DFT results

Within PET-OMat-S (machine-learned potential), ScPt5 (P6/mmm) is found to have a lowest zone-center optical phonon frequency (negative if imaginary) of -76.15 cm⁻¹.